DFT results

Within r²SCAN+rVV10, the reaction Si-O + HBr → Si-Br + H-O of one molecule with one Si-O bond in organosilicate glass (SiCOH) with CH2 as a quarter of its bridges (modelled as Si32C16O48H32) (at one 1.62 Å bond picked as typical, with the attacked Si bonded to 4 O, and the leaving O to 2 Si at an angle of 144° to the bond, at the transition state) (remark: the glass is a bond-switching model; the attacked bond doesn't fully break) is found to have an imaginary frequency (rest of the glass fixed) of 235 cm^-1, a Si(attacked)–O(leaving) distance of 1.92 angstrom, a separation between the Si under attack and the incoming molecule's Br of 2.47 angstrom, a distance between the Br of the molecule and the transferred H of 2.90 angstrom and a leaving O–transferred H separation of 0.97 angstrom.

Within DFT (r2SCAN), Mo-site Cl at the symmetric tilt grain boundary with (112) boundary plane and [1-10] tilt axis in C11b MoSi2 (substituting on the most open Mo site, one solute atom per 0.82 nm²) (remark: not checked against measurements; the solute relaxes over 1 Å off that site) is found to have an energy of the segregated solute minus that of the solute on a substitutional site in bulk MoSi2 of -2.13 eV.